Computed values

Within r2SCAN+rVV10, the removal of one surface atom as ZrF(g) on initially bare ZrN(100), after adsorbing 4.8 F per nm² (0.84 nm² cell) (remark: not checked against measurements; an upper bound) is found to have a lowest removal energy found among the sites, with any ligands supplied by the surface of 8.19 eV.

Within r2SCAN molecular dynamics, the recoil ejection of Sn from the surface of bare rutile SnO2(110) (single trajectory, Sn bonded to 5 O atoms of the slab and 1.59 Å lower than the highest atom, given 16.08 eV of kinetic energy along the outward normal, 1.29 nm² supercell, T = 0 K) is found to have an atomic-sphere magnetic moment of the Sn at t = 10.17 fs of 0.00 Bohr magnetons, an atomic-sphere magnetic moment of the Sn at t = 21.6 fs of 0.22 Bohr magnetons, an atomic-sphere magnetic moment of the Sn at t = 33.82 fs of 0.20 Bohr magnetons, an atomic-sphere magnetic moment of the Sn at t = 44.66 fs of 0.01 Bohr magnetons, an atomic-sphere magnetic moment of the Sn at t = 58.66 fs of 0.02 Bohr magnetons and an atomic-sphere magnetic moment of the Sn at t = 71.81 fs of 0.03 Bohr magnetons.

Within r2SCAN with semicore states, a Ga atom (bonded to 4 O at 1.83 to 1.89 Å) in amorphous Ga-Zn mixed oxide with a molar Ga-to-Zn ratio of 5:1 (quenched structure 7, no defects) (remark: such values missed their lab check; a learned potential made the glass) is found to have a ⁷¹Ga QCC (C_Q) of -21.6 MHz.

Within one-shot HSE06 on r2SCAN+rVV10 orbitals and geometries, a free-standing (110) slab of tetragonal (P42/nmc) HfO2 with 6 cation layers (Miller indices referred to a 3.6 × 3.6 × 5.2 Å cell, 2 NH3 adsorbed per 26 Å² surface cell on each side) (remark: this method missed its lab check; it may have no barrier to the lower form; sensitive to the arrangement of H; only metastable; the k-mesh can miss a band edge) is found to have an E_vac − E_VBM(bulk) averaged over both surfaces of 6.25 eV.

The reaction Si-H + HBr → Si-Br + H2 of one molecule with one Si-H bond in hydrogenated amorphous SiC with 42 atomic percent hydrogen (simulated as Si40C44H60) (cleavage of one typical 1.48 Å bond between the attacked Si (bonded to 1 H, 3 C) and H (bonded to 1 Si)) was studied in transition-state theory on r2SCAN+rVV10 (remark: not checked against measurements; the glass is a bond-switching model; no tunnelling or back reaction), where its log₁₀ A (pre-exponential factor A in s⁻¹, with zero-point correction, 25 °C) equals 12.3, its log₁₀ k (k in s⁻¹, from the reactant complex, 400 °C) equals 3.7, its log10 of the reaction rate per bond in s⁻¹ at 400 °C, in equilibrium with the gas at 1 bar equals -8.3, its log₁₀ A (pre-exponential factor A in s⁻¹, with zero-point correction, 400 °C) equals 12.6, its log₁₀ k (k in s⁻¹, from the reactant complex, 900 °C) equals 7.6 and its log10 of the reaction rate per bond in s⁻¹ at 900 °C, in equilibrium with the gas at 1 bar equals -2.4.

a Si2H6 adsorbate on Si-terminated Mo3Si(110) bearing 8.9 Cl atoms nm⁻² (surface cell area 1.35 nm²) was studied in r2SCAN+rVV10//rev-vdW-DF2 (remark: the same calculation in rev-vdW-DF2 missed its lab check on clean surfaces; an adsorbed state may be short-lived; an adsorbate has partly split; it binds differently on the clean surface), where its E_ads − E_ads(clean surface), positive if weaker equals 1.51 eV.

Tantalum-site rhodium (Rh_Ta) in anosovite-type tantalum(V) nitride (site 8f (6 × N, mean bond length 2.09 Å)) was studied in G₀W₀@r2SCAN + r2SCAN relaxation energies (remark: less sure for a partly filled d or f shell; a charge may not be stable; not converged with the cell's size; not checked against measurements), where its ε(4+/5+) − E_v equals 0.11 eV, its ε(3+/4+) − E_v equals 0.41 eV and its ε(2+/3+) − E_v equals 0.51 eV.

Within DFT (PBEsol), the band of the symmetric Si-C stretch of CH3 bonded to Si (one mode per cell) at the reacting site after the step SiMe3(NMe2) → SiMe3* + NMe2* on O/W(110) (2×1), 0.5 ML in threefold hollow sites (cell area 1.1 nm²) (remark: not checked against measurements; the product may have lower forms) is found to have an out-of-plane IR intensity per cell of 0.8 km/mol.

The recoil ejection of Ge from the surface of bare Ge(111), with adatoms and rest atoms (2×2) (E_recoil = 5.939 eV, directed along the outward normal, on the topmost Ge (4 Ge–Ge bonds to the slab), A_cell = 1.66 nm², T = 0 K, single run) was studied in r2SCAN molecular dynamics, where its restoring force on Ge at 14.58 fs equals 2.60 eV/Å, its restoring force on Ge at 27.55 fs equals 2.68 eV/Å, its restoring force on Ge at 46.01 fs equals 2.16 eV/Å, its restoring force on Ge at 69.19 fs equals 1.48 eV/Å, its restoring force on Ge at 93.47 fs equals 1.04 eV/Å and its restoring force on Ge at 128.84 fs equals 0.40 eV/Å.

A C atom (in C11H18OTi; bonded to 3 H and O) of the adsorbed product of the step O-H* + O-Ti(C5Me5)(OMe)2* → (O)2Ti(C5Me5)(OMe)* + MeOH (earlier: Ti(C5Me5)(OMe)3 binds at O-H and loses OMe as MeOH) on OH-terminated anatase TiO2(001) (4.7 terminal OH nm⁻²) (coverage = 0.78/nm2) was studied in HSE06 ΔSCF on r2SCAN+rVV10 geometries (remark: not checked against measurements; the real surface's full reconstruction is left out; the product may have lower forms), where its core-level C 1s binding-energy shift (relative to C bonded to 3 H and O in gaseous Ti(C5Me5)(OMe)3) equals 0.40 eV.

A Zn atom (bonded to 4 O; 2.57 Å from the defect) at interstitial H (charge +1; as a hydroxyl; nearest metals Zn at 2.3 Å, Zn at 2.3 Å, Zn at 2.6 Å, Zn at 2.6 Å and Zn at 2.7 Å) in amorphous In-Zn mixed oxide with a molar In-to-Zn ratio of 1:5 was studied in r2SCAN meta-GGA (remark: such values missed their lab check; a learned potential made the glass; the sign means little, as η is near 1), where its zinc-67 quadrupolar coupling C_Q equals 22.6 MHz and its asymmetry parameter of the nuclear quadrupole interaction equals 1.

Within rev-vdW-DF2, Al(CH3CH(CH2)CH3)2(ads) → Al(CH3CH(CH2)CH3)(ads) + CH3CH(CH2)CH3(ads) on NiAl(100), Al termination (remark: this method missed its lab check; the saddle has no imaginary mode on a rigid slab; the barrier may be too low, as DFT didn't follow the whole path) is found to have a reaction barrier measured from the adsorbed reactant of 0.16 eV.

Aluminum-site tungsten (W_Al) in aluminum nitride (charge +2, spin 1/2, about Cs symmetry, nucleus: W with 4 N at 1.90 to 1.96 Å, part of the defect and with the most spin) was studied in DD-PBE0 on HSE06 geometries, where its site spin magnetisation (Voronoi-cell integration) equals 0.706 electrons.

the reaction Ir(cod)Cp(g) + 2 chd(g) → Ir(s) + 3 C6H6(g) + 7/2 C2H2(g) + 4 H2(g) (chd: 1,3-cyclohexadiene, cod: 1,5-cyclooctadiene) was studied in RPBE//rev-vdW-DF2 (remark: this method missed its lab check, putting depositions too far uphill), where its electronic reaction energy ΔE_r equals 6.17 eV, its reaction Gibbs energy at 200 °C with all gaseous species at partial pressures of 1 bar equals -0.25 eV, its reaction Gibbs energy at 300 °C with all gaseous species at partial pressures of 1 bar equals -1.34 eV and its reaction Gibbs energy at 400 °C with all gaseous species at partial pressures of 1 bar equals -2.45 eV.

Within r2SCAN meta-GGA, an O atom (bonded to 3 Zn; 2.06 Å from the defect) at interstitial H (charge -1; as a hydroxyl; nearest metals Zn at 2.4 Å, Zn at 2.4 Å, Zn at 2.7 Å, Zn at 2.9 Å and Ga at 3.3 Å) in amorphous Ga-Zn oxide (Ga:Zn = 1:2) (remark: such values missed their lab check; a learned potential made the glass; metals trap two of the electrons, and in HSE06 such forms are almost never as stable as charge +1; includes a lasting rearrangement of the glass) is found to have a ¹⁷O quadrupolar coupling constant C_Q of 3.49 MHz and an asymmetry parameter of the nuclear quadrupole interaction of 0.30.

a single F atom on suspended graphene containing a 21.8° pentagon-heptagon tilt grain boundary was studied in transition-state theory on HSE06-D3(BJ) on r2SCAN+rVV10 geometries (remark: not checked against measurements; bonds of the sheet break open; the atom probably desorbs more easily than it passes; rough, by a factor of ten or more; no tunnelling), where its log₁₀ of the rate in s⁻¹ of crossing the membrane's permeation barrier from the landing site (T = 25 °C) equals -77.4 and its log₁₀ of the rate in s⁻¹ of crossing the membrane's permeation barrier from the landing site (T = 400 °C) equals -27.4.

Within r2SCAN+rVV10, 6-layer WSe2 with AbA BcB AbA BcB CaC AbA stacking (anion positions in capital letters, lowest atomic plane first) (remark: not checked against measurements) is found to have an interlayer binding energy per unit area per interface of 21.92 meV Å⁻².

A freestanding [2-1-10]-oriented nanowire, 0.46 nm in diameter, of Ni2Al3 [P-3m1] (modeled as a periodic Al3Ni2 cell of 5 atoms) was studied in RPBE on rescaled r2SCAN geometries, where its DOS at E_F equals 0.415 states/(eV atom).

Within r2SCAN+rVV10, the reaction Te-O + NH3 → Te-NH2 + H-O of one molecule with one Te-O bond in non-crystalline TeO2 (at the bond with the most stable TS found) (remark: barely checked against measurements; a learned potential made the glass; probably about 0.2 eV too low, to judge by coupled cluster on molecules) is found to have an activation energy relative to the molecule's lowest-energy state next to the bond of 0.57 eV.

Within HSE06 hybrid DFT, a vacant O site near the interface of orthorhombic-phase Hf0.5Zr0.5O2(100) on amorphous Al2O3 (4.2 Å into the amorphous Al2O3 from interface 1, at a site bonded to 3 Al, Fermi level at the VBM of orthorhombic Hf0.5Zr0.5O2, against O2 molecules) (remark: one site in one model; not converged with the cell's size; a lower structure may be missing; not checked against measurements) is found to have a defect formation energy in charge state +2 of -0.89 eV.

the RhCl(CO)* → RhCl* + CO* reaction on Si-precovered (15.2 Si/nm²), Si-terminated RhSi(011) of MnP type with axes b < a < c (surface cell area 1.58 nm²) was studied in harmonic transition-state theory on r2SCAN+rVV10//rev-vdW-DF2 (remark: the same calculation in rev-vdW-DF2 missed its lab check on clean surfaces' barriers; the surface itself rearranges; the barrier may be too high, as the path starts above the reactants' lowest state), where its 300 °C reverse rate constant per site at unit coverages, log10(k/s⁻¹) equals 8.3.

Within r2SCAN + one-dimensional multiphonon theory with HSE06 coupling, Sn on La's site in hexagonal La2O3 [P-3m1] (net spin 0 μB at charge +1 and 1 μB at charge 0, in a metastable form at charge 0) (remark: one charge is never the lowest (negative U); the carrier changes its orbital on the way; one vibration describes it poorly; from an extrapolated curve; other routes probably dominate; such values missed their lab check badly, and real capture can be far faster) is found to have an electron capture cross section by direct multiphonon emission at 300 K for the defect in charge state +1 of 4.9e-16 cm².

Within r2SCAN with semicore states, an O atom (bonded to 3 In and 1 Ga at 1.94 to 2.31 Å) in amorphous In-Ga mixed oxide with a molar In-to-Ga ratio of 2:1 (quenched structure 8, no defects) (remark: such values missed their lab check; a learned potential made the glass) is found to have a ¹⁷O quadrupolar coupling constant C_Q of 2.74 MHz.

A C atom (in C2H6AlO; bonded to 2 H, C and Al) of the adsorbed product of the step O-AlEt2* + H2O → O-AlEt(OH)* + C2H6 (earlier: AlEt3 monomer binds at O-H and loses Et as C2H6) on amorphous Ta2O5 with 4.7 OH per nm² (coverage 0.79 per nm²) was studied in HSE06 ΔSCF on r2SCAN+rVV10 geometries (remark: not checked against measurements; one small patch, and a learned potential made the glass; the surface is metastable, as it has a lower form; the product may have lower forms), where its C 1s BE shift from C bound to 2 H, C and Al in gas-phase TEAl equals -1.71 eV.

Within rev-vdW-DF2, the band of the antisymmetric C-H stretch of CH3 bonded to C (4 modes per cell) at the reacting site before the step O-AlMe(OiPr)* + H2O → O-Al(OH)(OiPr)* + CH4 (earlier: AlMe2(OiPr) monomer binds at O-H and loses Me as CH4) on a-InGaZnO4 (6.9 OH/nm²) (cell area 1.2 nm²) (remark: such values missed their lab check in r2SCAN+rVV10; one small patch, and a learned potential made the glass) is found to have an intensity-weighted harmonic frequency ΣI_iω_i/ΣI_i of 3009 cm⁻¹.

Within r2SCAN meta-GGA, a Ga atom (bonded to 5 O; 2.53 Å from the defect) at an O vacancy (charge +2; the missing O was bonded to 1 In and 2 Ga; nearest metals Ga at 2.5 Å, In at 2.7 Å, In at 3.4 Å, Ga at 3.6 Å and Ga at 3.7 Å) in amorphous In-Ga mixed oxide with a molar In-to-Ga ratio of 1:5 (remark: not checked against measurements; a learned potential made the glass; includes a lasting rearrangement of the glass; without the cell's charged background, about 0.2 eV higher per unit of positive charge; with the core hole its sign may differ) is found to have a ΔE_B(Ga 1s, initial state) with respect to the pristine-film Ga average of 0.21 eV and a Ga 1s binding energy shift in the initial-state approximation, relative to the same atom without the defect of 0.05 eV.

A surface O atom (bonded to H and Si, and to Cu of the adsorbate; 0.1 Å above the adsorbate-free surface's top heavy atom) beside the adsorbed product of the step O-Cu(hfac)* + HCOOH → O-Cu(O2CH)* + Hhfac (earlier: Cu(hfac)2 binds at O-H and loses hfac as Hhfac) on α-cristobalite SiO2(101) surface with 4.9 single silanol groups per nm² (coverage = 0.61/nm2) was studied in PBEsol ΔSCF on r2SCAN+rVV10 geometries (remark: its lab check passed, but had no case like this; the product may have lower forms), where its E_B(O 1s) (adsorbate-free surface E_vac = 0, calibrated to one experimental line) equals 539.48 eV and its XPS chemical shift of O 1s from the substrate component equals 1.54 eV.

Gallium-site strontium (Sr_Ga) in β-gallium(III) oxide [C2/m] (gallium site having 6 oxygen neighbours, mean distance 2.00 Å, excess of spin-up over spin-down worth 1 μB at charge 0 and 0 μB at charge -1) was studied in r2SCAN meta-GGA (remark: the same atoms are lower as another defect; this method missed its lab check), where its ε(-/0) − E_v equals 0.27 eV and its E_c − ε(-/0) equals 2.75 eV.

Within binary-encounter-Bethe (BEB) theory on Hartree-Fock orbitals with an ωB97M-V threshold, gaseous GaCp3 (name: tris(cyclopentadienyl)gallium) (remark: not checked against measurements) is found to have an electron energy at the ionization cross section maximum of 72 eV.

The reaction N2H4 → NHNH2* + H* (dissociative adsorption) on bare Au(111) (1.16 nm² cell) was studied in r2SCAN+rVV10 (remark: this method missed its lab check on barriers), where its E_a from the adsorbed state equals 1.72 eV, its transition-state energy relative to the separated reactants equals 0.85 eV, its reverse barrier equals 0.31 eV and its overall barrier height, largest energy difference between any state and a later, higher one equals 1.72 eV.

Within HSE06 hybrid DFT, a Si atom (bonded to 4 C at 1.86 to 1.89 Å; 2.6 Å from the defect's centre; 4.7 Å into the 4H-SiC from the interface) at interstitial H (charge +1; 2.9 Å into the 4H-SiC from the interface) in a stack of 4H-SiC(1-100)/SiO2 interface structure (remark: one small model of the interface) is found to have an IAO atomic charge of silicon in the electronic ground state of 1.07 e.

Within PBEsol on rescaled r2SCAN geometries, an excess oxygen atom in a-Ti42C17N41 (without zero-point correction, top of the lowest-barrier long-range migration path in one cell, titanium neighbors at 1.85, 2.02 and 2.12 Å) (remark: not checked against measurements; an unconverged hop may be higher; for H in metallic glasses such barriers are mostly above the measured ones; a learned potential made the glass) is found to have a permeation activation energy (per atom, referenced to gas-phase triplet O2) of -0.43 eV.